{"formula": "TlAl2Ir3Mn3Ta3", "sg": "Imm2, orthorhombic", "xc": "DFT-r2SCAN", "density [g/cm³]": 14.58, "mean distance to the nearest neighbour [Å]": 2.609, "lattice constant a [Å]": 4.351, "lattice constant b [Å]": 13.05, "lattice constant c [Å]": 6.187, "mean distance from Al to its 8 nearest neighbours [Å]": 2.637}